Simulation summary

When a neutral Li interstitial in Y3CuSiSe7 (P63) (24-atom cell, from the pure elements) is calculated with PBEsol, the defect formation energy is 0.47 eV.

When a neutral vacant C site (Va_C) (next to 6 V) in VTiCN (R3m) (32-atom simulation cell, with respect to the elemental phases) is calculated with HSE06 (remark: doubtful: it includes the strain energy of another functional's geometry), the defect formation energy is -0.58 eV.

We ran HSE06 on a neutral vacant Rb site (Va_Rb) in Rb₂PdSe₂ (Immm) (35-atom simulation cell, with respect to the elemental phases) (remark: doubtful: it includes the strain energy of another functional's geometry) and found that its defect formation energy is 2.77 eV.

When neutral antisite Ni on the Fe sublattice (Ni_Fe) in FeNi₇ (P4/mmm) (32-atom supercell, Ni-rich conditions) is calculated with SevenNet-0 (machine-learned potential), the defect formation energy is 0.05 eV.